Formula & Symmetry & System & Method & Remark & Result \\
\hline
rubidium palladium sulfide (Rb$_{2}$Pd$_{3}$S$_{4}$) & Fddd & - & r2SCAN+rVV10 & - & magnetic moment per atom 0.00 Bohr magnetons per atom \\
La-Ru-Al compound LaRu$_{2}$Al$_{10}$ & Cmcm & - & r²SCAN & - & bulk modulus B$_{0}$ 119 GPa \\
ZrOSe & P2$_{1}$3 & temperature: 300 & Boltzmann equation in the hybrid HSE06 & - & average κ$_{L}$ at 300 K (HSE06, BTE) 8.42 W/(m·K); HSE06-BTE phonon thermal conductivity at 300 K, minimised over all directions 8.42 W/(m·K); ratio of maximum to minimum directional lattice thermal conductivity at 300 K from the Boltzmann transport equation with HSE06 1.00; average phonon linewidth-to-frequency ratio at 300 K from the Boltzmann transport equation with HSE06 0.60 %; off-diagonal fraction κ$_{OD}$/κ$_{L}$ at 300 K from phonon Boltzmann transport at the HSE06 level 2.00 % \\
yttrium molybdenum nitride (YMoN$_{2}$) & C2/m & (101) face & r²SCAN & - & E$_{vac}$ − E$_{F}$ 2.30 eV \\
hafnium telluride (Hf$_{2}$Te) & C2/m & - & r²SCAN & - & hyperbolic bandwidth 0.00 eV; chroma C* 2; CIELAB lightness 73; colour coordinate a* -1; b* component in CIE L*a*b* color space 2; smallest eigenvalue of the plasma frequency tensor 1.60 eV \\
MgMo2O4 & Fd-3m & temperature: 300 & r2SCAN+U & without scattering by spins & largest principal value of the r2SCAN+U BTE lattice thermal conductivity tensor at 300 K 19.00 W/(m·K); directionally averaged isotopically pure lattice thermal conductivity κ$_{lat}$ at 300 K from the Boltzmann transport equation with r²SCAN+U 18.44 W/(m·K); lattice thermal conductivity along the a axis at 300 K from the Boltzmann transport equation with r2SCAN+U 16.95 W/(m·K); κ$_{lat}$,b (300 K, BTE, r²SCAN+U) 16.95 W/(m·K); c-axis lattice thermal conductivity at 300 K from the Boltzmann transport equation with r2SCAN+U 19.00 W/(m·K) \\
HgBeSi2N4 & I-4 & - & r²SCAN & - & bulk modulus B$_{0}$ 201 GPa \\
PbSb$_{2}$Te$_{4}$ & R$\bar{3}$m & - & vdW-DF-cx & - & E$_{form}$ -0.18 eV atom⁻¹ \\
Sc2Cu5Al5 & Pmmm & - & r²SCAN & - & bulk modulus B$_{0}$ 116 GPa \\
zinc tin oxide (Zn$_{2}$Sn$_{3}$O$_{8}$) & C2/m & - & r²SCAN & - & D$_{calc}$ 6.36 g/cm^3; signed distance to the hull of all other phases (positive above) 84 meV per atom; cohesive energy E$_{c}$ 4.44 eV atom⁻¹ \\
Co-Zn-Sn compound Co$_{2}$ZnSn & Fm$\bar{3}$m & - & r2SCAN+rVV10 & - & magnetic moment per atom 0.00 Bohr magnetons per atom \\
ordered Ga$_{0.25}$Al$_{0.75}$N & Pm & - & HSE06 & - & atomic volume 10.6 Å³ per atom \\